At the DFT-PBEsol level, a neutral palladium vacancy in Cu3Au-type PbPd3 (Pd-rich) shows a formation energy E_f of 1.08 eV.

According to DFT-r2SCAN, the (112) surface of Ni5Zn2Si (I4/mmm) (no spin) has an E_surf of 2.02 J m⁻².